formula	case	functional	remark	In 3d core-level binding energy shift relative to the In average in the defect-free film [eV]
a-InGaZnO4 at a low density of 5.24 g/cm³	In atom (with a share of the trapped electrons; neighbours O at 2.05, 2.10, 2.15 and 2.22 Å; nearest metal In at 2.81 Å; 5.82 Å from the defect) at an O vacancy holding one H (charge -1; as H on metal; the missing O was bonded to 2 Ga and 1 Zn; nearest metals Ga at 1.8 Å, Zn at 2.0 Å, Ga at 2.8 Å, Zn at 3.1 Å and Zn at 3.6 Å)	HSE06 ΔSCF on r2SCAN geometries	not checked against measurements; a learned potential made the glass; it may ionize in a larger cell; metals trap two of the electrons, and in HSE06 such forms are almost never as stable as charge +1; without the cell's charged background, about 0.2 eV higher per unit of positive charge	-0.80